{"compound": "Ni₉Hf₇Ti₂", "space_group": "Cm", "method": "DFT (r2SCAN)", "mean bond length at the Ti site for 7-fold coordination [Å]": 2.662, "mean bond length at the Hf site for 7-fold coordination [Å]": 2.696}